formula, system, method, remark, result
"SiICH2CHCH2–NiSi(010) adsorption system (nickel/silicon surface termination, Miller indices in the b < a < c setting)", -, rev-vdW-DF2, -, length of the Si–I bond in the adsorbed state 2.68 Å
thermal ALD of Rh on Rh(111) using RhF6 and H2O, "doses: 10 Pa for 2 s then 100 Pa for 10 s, with 5 s purges", a mean-field microkinetic model on r²SCAN+rVV10//rev-vdW-DF2 (worse than guessing on published processes), "this model missed its lab check; the slab's lower magnetic state isn't used; no growth of Rh, with solid RhO2 favoured; that may be false, as this functional puts deposition too far uphill", net growth per cycle of rhodium at a deposition temperature of 100 °C 0.00 atoms/nm²; net growth per cycle of rhodium at a deposition temperature of 200 °C 0.00 atoms/nm²; net growth per cycle of rhodium at a deposition temperature of 300 °C 0.00 atoms/nm²; net growth per cycle of rhodium at a deposition temperature of 400 °C 0.00 atoms/nm²
the reaction Co(CH2CHCH2)(CO)2* → Co(CH2CHCH2)(CO)* + CO* on Si-terminated CoSi2(111), -, harmonic transition-state theory on r²SCAN+rVV10//rev-vdW-DF2, "the same calculation in rev-vdW-DF2 missed its lab check on barriers; no saddle, as the path falls straight to the products", "log₁₀ of the forward rate constant k_f (s⁻¹) at 200 °C 10.1; log₁₀ of the forward rate constant k_f (s⁻¹) at 300 °C 10.6; log₁₀ of the forward rate constant k_f (s⁻¹) at 400 °C 11.0; common logarithm of the rate constant of the back reaction in s⁻¹ per site, at 300 °C and unit coverages -0.2"
gas-phase reaction Mn(MeCp)(CO)3 + HF → MnF(CO)3 + MeCpH, -, PBE0-D3(BJ), -, absolute value of the TS imaginary frequency 780 cm^-1; F-H distance of the breaking bond at the TS 1.231 Å; Mn-C distance of the breaking bond at the TS 3.031 Å; length of the incipient C-H bond at the first-order saddle point 1.292 Å; length of the incipient Mn-F bond at the first-order saddle point 1.996 Å